Calculated properties

LuLi3Ag2 in C2/m | r2SCAN+D3(BJ)+SOC (remark: doubtful: it includes the strain energy of another functional's geometry) | formation energy: -0.07 eV per atom
ZrRuSi in Cc, No. 9, neutral missing Si atom (next to 6 Ru and 3 Zr), 36-atom supercell, referenced to the pure elements | r²SCAN | formation energy: 3.10 eV
(100)-oriented Zr₂TiSi₂ surface in P4/mbm, No. 127, film thickness 10.2 Å | GGA-PBEsol | work function: 3.54 eV
LaYNi4Sn2 in P-6m2 | r²SCAN | density of states within about 0.4 eV of the Fermi level: 0.688 states/eV per atom
K₂NaGaAs₂, (010)-oriented film, slab thickness of about 7 Å | PBEsol+D3(BJ) | electron affinity: 1.44 eV
RuCoNiAl in I-4m2, neutral Co vacancy, 32-atom cell, from the pure elements | PET-OMat-S (machine-learned potential) | formation energy: 1.22 eV
Sc₃Ru₂Cu in P4/mmm, No. 123 | GGA-PBEsol | density of states within about 0.2 eV of the Fermi level: 0.592 states/eV per atom | shear modulus (Hill average): 55.62 GPa | Young's modulus (Hill average): 146.1 GPa | elastic constant C11: 235.4 GPa | elastic constant C12: 83.41 GPa | elastic constant C13: 90.56 GPa
Ir2RhAl8, (001) film, about 11 Å thick (on the ordered crystal's own axes) | HSE06 | calculated band gap: 0.00 eV
RhClI₂, 2D slab | LDA | electron affinity: 4.48 eV
Sc₄Se₃S in Cmmm, No. 65, B replacing Se (site 2 of 2), 1 out of 12 | r²SCAN | density of states within about 0.4 eV of the Fermi level: 0.475 states/eV per atom
AuCu₃ in P6₃/mmc, No. 194, neutral missing Au atom, 24-atom supercell | HSEsol | density of states within about 0.4 eV of the Fermi level: 0.247 states/eV per atom
Ti₂Ru₄PtAl₃ in R3m, No. 160, neutral missing Ru atom (site 2 of 4), 30-atom supercell, referenced to the pure elements | HSE06 (remark: doubtful: it includes the strain energy of another functional's geometry) | formation energy: 3.31 eV
Au₅Ag₂Al in Pbam, No. 55 | GGA-PBEsol | density of states within about 0.4 eV of the Fermi level: 0.256 states/eV per atom
AuCu3-type UIr₃ | MVS | calculated band gap: 0.00 eV; vs lab value: band gap 0 eV (AuCu3 type, a metal, no gap)
TiSiSb in P4/nmm | PET-OMAD-S (machine-learned potential) | volume: 17.5 Å³ per atom
LaZrPd₆ in P4/mmm, No. 123, neutral missing Pd atom (next to 4 La and 8 Pd), 32-atom supercell | r²SCAN | density of states within about 0.4 eV of the Fermi level: 0.186 states/eV per atom
FrLuS₂ in P6₃/mmc, No. 194 | GGA-PBEsol | volume: 27.4 Å³ per atom
TiWMoAl₉ in Fmm2, No. 42, neutral missing Al atom (next to 8 Al, 1 Mo, 1 Ti and 2 W), 36-atom supercell | r²SCAN | density of states within about 0.4 eV of the Fermi level: 0.238 states/eV per atom
CaScAsO in Pmma, No. 51, S replacing O, 1 out of 8 | r2SCAN+D3(BJ)-ATM | substitution energy: 3.52 eV
PbZrF₆ (lead hexafluorozirconate) in Fm3̄m, No. 225 | GGA-PBEsol | volume: 22.1 Å³ per atom
Au₂Zn₃Sn₂ in P6₃/mmc, No. 194, Cu replacing Au (11-fold site), 1 out of 12 | r²SCAN | density of states within about 0.4 eV of the Fermi level: 0.311 states/eV per atom
CaAg₂S₂ in P3̄m1, No. 164, Zn replacing Ag, 1 out of 18 | r2SCAN+D3(BJ) | calculated widest gap near the Fermi level: 1.321 eV | calculated gap between filled and empty levels: 0.000 eV
(100)-oriented Au₄GaSnSb₂ surface in I4/mmm, No. 139, film thickness 8.4 Å | GGA-PBEsol | surface energy: 0.46 J/m²
SrCu₇O₁₂ in Im3̄, No. 204, neutral missing O atom, 40-atom supercell | r²SCAN | mean outward shift of the defect site's first shell of neighbours: 0.064 Å | largest shift of a host atom: 0.143 Å
RbGaBiH in P3m1, Te substituting for Bi, 11.1% Te | r²SCAN | lattice constant a: 4.556 Å | lattice constant c: 6.240 Å | change in volume per atom: 0.751 %
Mg₅In₂Ga in C2/m, No. 12, neutral missing Ga atom, 32-atom supercell | r²SCAN | mean outward shift of the defect site's first shell of neighbours: 0.038 Å | largest shift of a host atom: 0.177 Å
Hf₄Zr₃C₇ in Cm, No. 8, Si replacing C (site 4 of 7), 1 out of 21 | HSE06 (remark: doubtful: it includes the strain energy of another functional's geometry) | substitution energy: 2.74 eV
(100)-oriented Co₂Pt₅Ni₃ surface in C2/m, No. 12, film thickness 4.1 Å | GGA-PBEsol | work function: 4.99 eV
Zn₃MoN₄ in Pmn2₁, No. 31, Ga replacing Zn (site 2 of 2), 1 out of 12 | r2SCAN+D3(BJ)-ATM | net spin moment of the cell: 1 μB | largest spin moment on one atom: 0.164 μB
GeSi₅ in R3, No. 146, neutral missing Ge atom (site 1 of 2), 48-atom supercell | GGA-PBEsol | calculated gap between filled and empty levels: 0.000 eV
(010)-oriented Ba₆PtAs₂ surface in C2/m, No. 12, film thickness 4.6 Å | HSE06 | calculated band gap: 0.22 eV
Hf₄Ti₂Si₃Ge in Cm, No. 8 | HSE06 | calculated band gap: 0.00 eV